Computed values

* Cd₅SSeTe₃ in R3m: MACE-MPA-0 (machine-learned potential) bulk modulus B0 37 GPa
* ScInAl₂N₄ (scandium indium aluminum nitride) in P3m1: r2SCAN mh* (harmonic average over directions) 0.767 mₑ
* MgSe₂ (magnesium selenide) in Pnnm: HSE06 calculated minimum vertical band gap 2.257 eV
* Mn-Au-Zn compound Mn₂Au₄Zn₃ in C2/m: HISS calculated bandgap energy 0.00 eV
* Y-Sc-Rh-Pd compound Y₅ScRh₃Pd₃ in Imm2: r2SCAN+SOC average volume per atom 20.1 Å³/atom
* 84R-SiC: LDA ΔEf -0.26 eV/atom [lab value: SiC (phase not stated): formation enthalpy = -15 kcal/mol, or -0.325 eV/atom (298 K)]
* V₂S₅ (vanadium sulfide) in P2₁/m: r2SCAN+D3(BJ) average volume per atom 20.0 Å³/atom
* Zr₃InN (zirconium indium nitride) in Pm3̄m, -3% uniaxial deformation along [001]: r2SCAN tension-positive uniaxial stress -0.704 GPa
* Cs₅AuCl₄ (cesium gold chloride) in C2/m: r2SCAN-L (remark: doubtful) electron band mass 1.13 mₑ
* ScCN₂F in Cmcm: HSE06 calculated minimum vertical band gap 3.140 eV
* BiPOS₂ in P4/nmm, at a pressure of 1 GPa: LDA average volume per atom 17.3 Å³/atom
* Pb4CaTe5 in R-3m: r2SCAN mh* (harmonic average over directions) 0.163 mₑ
* BaCuPSe4 in I-4: HSE06 calculated minimum vertical band gap 2.544 eV, mh* (harmonic average over directions) 0.903 mₑ
* La₅Bi₄Sb (lanthanum bismuth antimonide) in Immm: PBEsol average volume per atom 34.9 Å³/atom
* TiGeSe in P4/nmm, +1% uniaxial deformation along [100]: CHGNet 0.3.0 (machine-learned potential) energy difference ΔE with respect to the unstrained lattice 0.436 meV per atom, tension-positive uniaxial stress 0.862 GPa
* Ni3In2 in P-3m1: r2SCAN ΔEf -0.03 eV/atom